First-principles data

ordered Sr0.5Ca0.5TiO3 (P4/mmm), 1/1 superlattice / PBEsol / median energy of the optical transitions 5.957 eV
AlGaSSe2 (Imm2), 1/1 superlattice / r²SCAN+rVV10 / median energy of the optical transitions 6.334 eV
T-yttrium orthotantalate (I41/a) / HSE06 / median energy of the optical transitions 10.50 eV
ordered GeSe0.25S0.25Te0.5 (Pm), 1/1 superlattice / HSE06 / median energy of the optical transitions 3.032 eV
scheelite yttrium orthoniobate / MN12-SX / median energy of the optical transitions 10.21 eV
rhombohedral potassium niobium oxide / WC / median energy of the optical transitions 5.848 eV
KO (Cmce) / PBEsol+D3(BJ) / median energy of the optical transitions 9.319 eV
Rb6TeSe5 (P31m) / PBEsol / median energy of the optical transitions 5.451 eV
AgCuCdSnS4 (I-4) / HSE06 / median energy of the optical transitions 5.486 eV
PbS2 (Pnnm) / G0W0+BSE / median energy of the optical transitions 3.924 eV
LiBSe2 (I-42d) / LDA / median energy of the optical transitions 5.833 eV
Ga2S2Te (I41md) / HSE06 / median energy of the optical transitions 6.427 eV
indium orthovanadate (I41/a) / r2SCAN / median energy of the optical transitions 6.272 eV
Cu2ScAlO4 (R-3m), 1/1 superlattice / r2SCAN / median energy of the optical transitions 5.785 eV
ScAlN2 (Pmc21) / HSE06 / median energy of the optical transitions 7.714 eV
ordered Na0.5Li0.5ScS2 (P3m1), 2/2 superlattice / HSE06 / median energy of the optical transitions 6.433 eV